{"compound": "orthorhombic La2TeO6", "space_group": "#19", "method": "derived from HSE06, and from the study of self-trapping (r²SCAN, with the carrier's self-interaction removed), with any spin-orbit correction", "calculated E_g (incl. any SOC shift) − small electron polaron level depth [eV]": 2.68}
{"compound": "Al23SnB8N32", "space_group": "P1", "method": "DFT (r2SCAN)", "high-frequency dielectric constant ε_∞ (r2SCAN)": 4.66}
{"compound": "orthorhombic La2SrO4", "space_group": "#62", "system": "substitutional calcium on the lanthanum site (Ca_La)", "method": "r²SCAN, against HSE06's band edges", "acceptor ionization energy [eV]": 0.80, "energy separation between the deepest defect level and the nearest band edge [eV]": 0.80}
{"compound": "rhombohedral TaKN2", "space_group": "#166", "method": "DFT (r2SCAN)", "ρ_calc [g/cc]": 7.53, "energy relative to the most stable decomposition products [meV/atom]": 102, "E_coh [eV per atom]": 5.61}
{"compound": "monoclinic MoTaB2", "space_group": "#12", "method": "DFT (PBEsol)", "average volume per atom [Å³/atom]": 10.6}
{"compound": "hexagonal ordered Mg0.75Zn0.25O", "space_group": "#186", "method": "hybrid DFT (HSE06)", "net magnetic moment μ [μB/atom]": 0.00}
{"compound": "tetragonal GaLi8", "space_group": "#139", "system": "(1 1 0) surface", "method": "RPBE", "DFT (RPBE) adsorption energy for N* [eV]": -0.77}
{"compound": "rhombohedral Pt33Te31", "space_group": "#160", "method": "r²SCAN+rVV10", "average volume per atom [Å³/atom]": 22.5}
{"compound": "monoclinic SbSeBr", "space_group": "#11", "system": "(1 0 2) surface", "method": "r²SCAN+D4", "remark": "perhaps lowered by a distortion", "specific surface energy [J/m2]": 0.12}
{"compound": "rhombohedral SnCdO3", "space_group": "#161", "method": "DFT (r2SCAN)", "ρ_calc [g/cc]": 7.48, "energy relative to the most stable decomposition products [meV/atom]": 17, "E_coh [eV per atom]": 4.20, "measured": "SnCdO3 (perovskite type, Pnma): density = 7.615 g/cm³ (X-ray cell volume)"}
{"compound": "Mn3Fe2Si3", "space_group": "P63/mcm", "method": "DFT (r2SCAN)", "maximum local magnetic moment [μ_B]": 3.21, "magnetization [T]": 1.54, "absolute spin polarisation at the Fermi level [%]": 21, "energy advantage of parallel spin alignment over the best alternative arrangement [meV per magnetic atom]": 18}
{"compound": "perovskite HfBaS3", "method": "DFT (r2SCAN)", "heat of formation [eV per atom]": -2.15}
{"compound": "orthorhombic GaRh2As", "space_group": "#31", "system": "(1 0 1) surface", "method": "RPBE", "DFT (RPBE) adsorption energy for C* [eV]": 3.08}
{"compound": "cubic AlLiRb2F6", "space_group": "#225", "method": "DFT (r2SCAN)", "B_0 [GPa]": 51}
{"compound": "hydroxylherderite (CaBePO5H)", "method": "DFT (r2SCAN)", "B_0 [GPa]": 94}
{"compound": "ZnGa2GeAs4", "space_group": "I-4", "method": "r²SCAN+rVV10", "ρ_calc [g/cc]": 5.35, "energy relative to the most stable decomposition products [meV/atom]": 8, "E_coh [eV per atom]": 3.33}
{"compound": "tetragonal V5B6", "space_group": "#141", "system": "(1 1 0) surface", "method": "DFT (r2SCAN)", "specific surface energy [J/m2]": 3.36}
{"compound": "rhombohedral TaHSe2", "space_group": "#160", "method": "r²SCAN+rVV10", "average volume per atom [Å³/atom]": 17.0}
{"compound": "MoRe2Al6", "space_group": "C222", "method": "DFT (r2SCAN)", "net magnetic moment μ [μB/atom]": 0.00}
{"compound": "Pb3BiRu4O13", "space_group": "Cm", "method": "DFT (r2SCAN)", "maximum local magnetic moment [μ_B]": 1.11, "magnetization [T]": 0.01, "absolute spin polarisation at the Fermi level [%]": 28}
{"compound": "monoclinic La2LiSbO6", "space_group": "#14", "system": "ion: Li, by: interstitial, directions: 1", "method": "HSE06 (on a learned potential's structures, which DFT didn't relax again where its forces were small, with any size correction from that potential's own relaxations, and in HSE06's lattice)", "lithium interstitial migration energy along the most favorable pathway (HSE06) [eV]": 1.07}
{"compound": "K2HfSi3O9", "space_group": "P63/m", "method": "DFT (r2SCAN)", "B_0 [GPa]": 70}
{"compound": "triclinic Ti3Cr7La7Ba3O30", "space_group": "#1", "method": "r²SCAN+U", "shear modulus G [GPa]": 100, "E [GPa]": 254}
{"compound": "monoclinic Al4Zn7Cd3Se15", "space_group": "#8", "method": "DFT (r2SCAN)", "ρ_calc [g/cc]": 4.83, "energy relative to the most stable decomposition products [meV/atom]": 45, "E_coh [eV per atom]": 3.11}